{"compound": "substitutional Ag on the Rh site at the Σ3 (112)[11̄0] symmetric tilt grain boundary of CsCl-type RhAl", "system": "Γ = 1/0.87 atoms/nm²", "method": "DFT (PBEsol)", "remark": "not checked against measurements", "ΔE_seg for the lowest-energy segregation site, bulk RhAl substitutional reference (negative = attractive) [eV]": -0.93}